First-principles data

DFT (LDA) predicts that wurtzite MgO in P63mc (on the lattice of ZnO) has a me* of 0.35 m₀.